According to r2SCAN+U, Rb2MnOF4 [P4/mmm] has a net magnetic moment μ of 0.00 μB/atom.
At the HSE06 hybrid DFT level, HgSiO2 [No. 227] shows a net magnetic moment μ of 0.00 μB/atom.
According to r2SCAN meta-GGA, SrPdSnGe2 [No. 107] has a net magnetic moment μ of 0.00 μB/atom.
According to r2SCAN meta-GGA, ThAg2P2 [No. 164] has a net magnetic moment μ of 0.00 μB/atom.